When beta-yttrium disilicate is calculated with PBEsol, the formation energy is -3.3 eV/atom.